When an isolated Si adatom on W(211) is calculated with RPBE (remark: the same calculation in r2SCAN+rVV10 missed its lab check on barriers), the lowest-barrier direction's hop activation energy is 0.572 eV, the E_a for hopping along the second-fastest diffusion direction is 1.629 eV and the exchange-mechanism migration barrier of the adatom at the surface is 2.205 eV.
We ran r2SCAN+rVV10 on a single Ru adatom on one layer of pseudomorphic Cu on Pt(111) (remark: not checked against measurements; the search for paths was incomplete; the adatom is metastable, as it's lower once it enters or rearranges the surface; it's partly embedded in the top layer; functionals disagree on its spin; the added element's arrangement is assumed) and found that its lowest-barrier direction's hop activation energy is 0.172 eV and its exchange-mechanism migration barrier of the adatom at the surface is 0.058 eV.
When a single Si atom adsorbed on clean TaC(100) is calculated with r2SCAN+rVV10 (remark: this method missed its lab check on barriers), the lowest-barrier direction's hop activation energy is 0.656 eV.
We ran RPBE on an isolated S adatom on Zn(0001) (remark: the same calculation in r2SCAN+rVV10 missed its lab check on barriers) and found that its lowest-barrier direction's hop activation energy is 0.304 eV.